HSE06@PBE gives monoclinic YGaAlN3 in Cm, #8 a calculated band gap of 3.6 eV.
PW91 predicts that the (001) surface plane of brezinaite (Cr3S4) (10.8 Å thin film) has a work function of 5.1 eV.